Compound; Symmetry; Case; Method; Result
AlGaP₂; Pmc2₁; -; PBEsol; longest P bond length in the first coordination shell 2.374 angstrom
AlGa₂PAs₂; Imm2; under biaxial strain of -1% in the (001) plane; PBE; "longest P bond length in the first coordination shell 2.395 angstrom; ε_zz (z normal to the (001) plane) 0.885 %"
NbTaAsP; Pmm2; -; PBEsol; longest P bond length in the first coordination shell 2.548 angstrom
Pb2P2S7; C2; -1% uniaxial strain along [001]; PBEsol; "longest P bond length in the first coordination shell 2.150 angstrom; average transverse strain 0.567 %"
Nb₂TaP₃; Fdd2; under biaxial strain of -0.75% in the (001) plane; PBEsol; "longest P bond length in the first coordination shell 2.513 angstrom; ε_zz (z normal to the (001) plane) 0.745 %"
manganese(III) phosphate; Cmcm; under biaxial strain of -1% in the (001) plane; PBE; "longest P bond length in the first coordination shell 1.565 angstrom; ε_zz (z normal to the (001) plane) 0.772 %"
GeSi₂P₄; P2₁/m; under biaxial strain of -2.4% in the (100) plane; PBEsol; "longest P bond length in the first coordination shell 2.369 angstrom; ε_zz (z normal to the (100) plane) 3.338 %"
FeMoP; Pnma; +1% axial strain in the [001] direction; PBEsol; "longest P bond length in the first coordination shell 2.572 angstrom; average transverse strain -0.276 %"